Computed values

Calculations on CdCr2Se4 (I41/amd) with r2SCAN yield a largest spin moment on one atom of 3.167 μB.
With MACE-MPA-0 (machine-learned potential), we obtain for a neutral Ta vacancy (VTa) (11-fold site) in Ta₅Ge₃ (Fmmm) (32-atom simulation cell, Ta-rich chemical potentials) a defect formation energy of 2.10 eV.